Within r2SCAN+rVV10, an unsupported (101) thin film of polar orthorhombic HfO2 (space group Pmn21) with a thickness of 6 metal-atom layers (indexed to 3.4 Å × 5.1 Å × 3.8 Å, 2 H2O on each surface per 26 Å² of cell area, surfaces labelled according to the as-cut polarization) (remark: not checked against measurements; the film left that phase as it relaxed, and what it became depends on the search) is found to have a slab energy in excess of the bulk crystal and free H2O at 0 K, divided by the total area of both surfaces of -0.273 J/m2 and an E_form from bulk monoclinic P21/c and free molecular H2O at 0 K of 35.8 meV per cation.